Calculated properties

DFT-r2SCAN predicts that tetragonal Gd$_2$LuPt$_2$ in P4/mbm has a net spin moment of 0.00 μ_B/atom.
DFT-r2SCAN gives ReOsSi4 in Cm a net spin moment of 0.00 μ_B/atom.
DFT-r2SCAN gives Al(HF2)F2 in C2/m a net spin moment of 0.00 μ_B/atom.
r2SCAN+rVV10 gives orthorhombic CsK$_2$Cu$_2$Cl$_7$ in Cmce a net spin moment of 0.00 μ_B/atom.
DFT-r2SCAN predicts that tetragonal BaSrZrTiN$_4$ in P4mm has a net spin moment of 0.00 μ_B/atom.
DFT-r2SCAN gives monoclinic Sr$_4$CoFeN$_4$ in Cm a net spin moment of 0.00 μ_B/atom.
DFT-r2SCAN gives hexagonal VRe$_6$B$_3$ in P6$_3$mc a net spin moment of 0.00 μ_B/atom.
r2SCANh predicts that monoclinic ZnAlAsTe in Cm has a net spin moment of 0.00 μ_B/atom.
r2SCAN+U gives Mg4Mn5(AsO4)6 in I-4 a net spin moment of 0.00 μ_B/atom.
DFT-r2SCAN predicts that orthorhombic TlBF$_4$ in Pnma has a net spin moment of 0.00 μ_B/atom.
r2SCAN+rVV10 gives orthorhombic CsGeCl$_3$ in P2$_1$2$_1$2$_1$ a net spin moment of 0.00 μ_B/atom.
r2SCAN+rVV10 predicts that tetragonal Mn$_3$Ni$_4$Be$_2$Bi in P4/nmm has a net spin moment of 0.00 μ_B/atom.
optB86b-vdW predicts that monoclinic Na$_4$PdSe$_2$S in C2/m has a net spin moment of 0.00 μ_B/atom.
r2SCAN+rVV10 predicts that orthorhombic Na$_2$H$_2$S$_3$O$_{10}$F$_2$ in P2$_1$2$_1$2 has a net spin moment of 0.00 μ_B/atom.
r2SCAN+rVV10 gives monoclinic Nb$_2$O$_3$I$_4$ in C2 a net spin moment of 0.00 μ_B/atom.
r2SCANh gives monoclinic ZrMo$_2$O$_8$ in C2/c a net spin moment of 0.00 μ_B/atom.